{"compound": "amorphous indium zinc oxide with an atomic In:Zn ratio of 5:1", "system": "H atom (neighbours In at 1.89 Å (which has 4 O), In at 1.98 Å (6 O); nearest O at 2.41 and 2.48 Å) at interstitial H (charge -1; as H on metal; nearest metals In at 1.9 Å, In at 2.0 Å, In at 2.9 Å, Zn at 3.1 Å and Zn at 3.4 Å)", "method": "LAK on r2SCAN geometries", "remark": "such values missed their lab check, which had only other elements; a learned potential made the glass; usually not the lowest form at this charge", "electric quadrupole coupling constant C_Q of the ²H nucleus [MHz]": 0.034, "electric-field-gradient (EFG) asymmetry η": 0.81}
{"compound": "gas-phase dissociative ionization e⁻ + FeCp(CO) → Fe(CO) + Cp⁺ + 2 e⁻", "method": "CCSD(T)//ωB97X-D3(BJ)", "remark": "not checked against measurements; some of this molecule's thresholds have a large triples correction; a ground state's spin is unsure", "thermodynamic threshold (T = 0 K) [eV]": 12.80}